DFT results

At the PET-OMat-S (machine-learned potential) level, orthorhombic MnFeNaO4 [Imma, #74] (remark: not the ground state) shows a mean atomic volume of 11.6 Å³ per atom.